Simulation summary

carbon adatom on nitrogen-precovered ruthenium (0001) (5.9 × 10¹⁴ N atoms/cm²), A = 1.02 nm² | RPBE//rev-vdW-DF2 (remark: the same calculation in rev-vdW-DF2 missed its lab check on clean surfaces) | formation energy (reference species: CH$_4$(g), H$_2$(g)): 2.51 eV | adsorption energy relative to that on the clean surface (positive = destabilized): 1.05 eV
interstitial O in amorphous InGaZnO4 (cooled at 3 K/ps), at a site where it rests at charge 0 as a peroxide ion, with O bonded to Ga at 1.93 Å, Ga at 1.94 Å, and O bonded to In at 2.25 Å, Zn at 2.38 Å, Fermi level at the conduction band minimum, against ½O2 | HISS (remark: a learned potential made the glass; not checked against measurements, and a related check on crystals missed; a single hole may be bound too weakly; one site in one model) | formation energy of the defect in the -1 charge state: 0.14 eV